DFT results

Tl2GeSe2S (No. 12) by r2SCAN+rVV10 => average net Bader charge per Tl atom 0.58 e, average net Bader charge per Ge atom 1.18 e, average net Bader charge per Se atom -0.75 e, average net Bader charge per S atom -0.85 e
MnNiAs2 (Pmn21) by r2SCAN => average net Bader charge per Mn atom 0.87 e, average net Bader charge per Ni atom 0.11 e, average net Bader charge per As atom -0.49 e
AuRbCs2F6 (No. 225) by r2SCAN => average net Bader charge per Cs atom 0.93 e, average net Bader charge per Rb atom 0.90 e, average net Bader charge per Au atom 1.56 e, average net Bader charge per F atom -0.72 e
La2RuPdC (P4/mmm) by r2SCAN => average net Bader charge per La atom 1.55 e, average net Bader charge per Ru atom -0.43 e, average net Bader charge per Pd atom -1.24 e, average net Bader charge per C atom -1.43 e
AlSe (C2/m) by r2SCAN+rVV10 => average net Bader charge per Se atom -1.51 e
GaAg6Mg (No. 123) by r2SCAN => average net Bader charge per Mg atom 1.57 e, average net Bader charge per Ag atom -0.30 e, average net Bader charge per Ga atom 0.24 e
Sc4V2Al3C3 (C2/c) by r2SCAN => average net Bader charge per Sc atom 1.56 e, average net Bader charge per V atom 1.16 e, average net Bader charge per Al atom -0.88 e, average net Bader charge per C atom -1.98 e
wurtzite boron monoarsenide by r2SCAN => average net Bader charge per B atom 0.20 e, average net Bader charge per As atom -0.20 e
Al2Ta2Ti (No. 127) by r2SCAN => average net Bader charge per Ti atom 1.17 e, average net Bader charge per Ta atom -0.31 e
PtCaGe2 (No. 71) by r2SCAN => average net Bader charge per Ca atom 1.41 e, average net Bader charge per Pt atom -1.28 e, average net Bader charge per Ge atom -0.07 e
PdSc2YO (No. 123) by r2SCAN => average net Bader charge per Y atom 1.55 e, average net Bader charge per Sc atom 1.39 e, average net Bader charge per Pd atom -2.74 e, average net Bader charge per O atom -1.58 e
CrP5O15 (Pc) by r2SCAN+U+rVV10 => average net Bader charge per Cr atom 2.04 e, average net Bader charge per P atom 3.88 e, average net Bader charge per O atom -1.43 e